{"formula": "VSi2", "sg": "P6222", "case": "free-standing 0.63 nm thick (0001) film, 3 atomic layers, 300 K, current along [10-10]", "xc": "PBEsol on rescaled r²SCAN geometries", "remark": "not checked against measurements", "ballistic-limit G/W (chemical potential shift Δμ = -0.2 eV) [G₀/nm]": 4.45, "ballistic-limit G/W (chemical potential shift Δμ = -0.1 eV) [G₀/nm]": 3.90, "ballistic-limit G/W (chemical potential shift Δμ = +0.1 eV) [G₀/nm]": 4.21, "ballistic-limit G/W (chemical potential shift Δμ = +0.2 eV) [G₀/nm]": 4.82}